First-principles data

| Compound | Symmetry | System | Theory | Remark | Result | measured |
|---|---|---|---|---|---|---|
| Au7Cu | C2/m | +3% biaxial strain in the (100) plane, other dimensions held | DFT-PBEsol | - | mean in-plane stress, positive in tension 8.863 GPa | - |
| SnAuPt2 | Fm-3m | - | DFT-PBE | - | density of states within about 0.2 eV of the Fermi level 0.453 states/eV per atom; mean Fermi velocity 8.804 10⁵ m/s | - |
| InGaTe2 | P-6m2 | +1.6% biaxial strain in the (0001) plane | PBEsol+D3 | - | volume 32.7 Å³ per atom | - |
| Ti3MoW2Si3 | I4mm | - | PET-MAD-S 1.6 (machine-learned potential) | - | elastic constant C44 59.25 GPa; Poisson's ratio (Hill average) 0.311; longitudinal speed of sound in a polycrystal 5.437 km/s; transverse speed of sound in a polycrystal 2.849 km/s; elastic Debye temperature 384.9 K | - |
| Ruddlesden–Popper FeSr2O3F | - | +1% biaxial strain parallel to (001) | DFT-r2SCAN | doubtful | density of states within about 0.4 eV of the Fermi level 0.106 states/eV per atom; spin polarisation near the Fermi level -40.18 % | - |
| TaWCN | Pmm2 | -2% biaxial strain in the (001) plane | DFT-PBEsol | - | longest distance from Ta to its first shell of neighbours 2.208 Å; strain normal to the (001) plane 1.218 % | - |
| zirconium disulphide (ZrS2) | P63/mmc | - | MACE-MPA-0 (machine-learned potential) | doubtful: it includes the strain energy of another functional's geometry | energy of formation -1.38 eV per atom | ZrS2 (trigonal, P-3m1): formation enthalpy = -569 kJ/mol |
| RuBC | P63mc | - | PET-OMat-S (machine-learned potential) | - | bulk modulus 305 GPa | - |